Calculated properties

Formula  Case  Method  Remark  Initial-state Zn 1s core-level binding energy shift relative to the Zn average in the defect-free film [eV]  Zn 1s binding energy shift in the initial-state approximation, relative to the same atom without the defect [eV]
low-density a-InGaZnO4 (ρ = 5.53 g/cm³)  Zn atom (bonded to 4 O; 3.97 Å from the defect) at interstitial H (charge -1; as H on metal; nearest metals Zn at 1.7 Å, In at 1.9 Å, Zn at 2.9 Å, In at 2.9 Å and In at 3.4 Å)  r²SCAN  not checked against measurements; a learned potential made the glass; usually not the lowest form at this charge; without the cell's charged background, about 0.2 eV higher per unit of positive charge; with the core hole its sign may differ  0.00  -0.22